First-principles data

Q: What does DFT-PBEsol give for Ag2In(001) [Cmcm, no. 63] (film thickness 12.0 Å)?
A: The density of states within about 0.2 eV of the Fermi level is 0.288 states/eV per atom.

Q: What does DFT (LDA) give for Sc3Zr [P63/mmc, no. 194]?
A: The density of states within about 0.2 eV of the Fermi level is 1.902 states/eV per atom.